First-principles data

| Formula | Space group | Case | Functional | Remark | Tensile Cauchy stress σ at a strain of 15% [GPa] | Tensile Cauchy stress σ at a strain of 17.5% [GPa] |
|---|---|---|---|---|---|---|
| cubic NbN (niobium nitride) | Fm3̄m, cubic | under a constant hydrostatic pressure of 4 GPa, in tension along [100], other stresses relaxed, stress and strain counted from the hydrostatic state | DFT-PBEsol | in r2SCAN the structure is unstable, or nearly so, even before it's strained | 34.4 | 33.7 |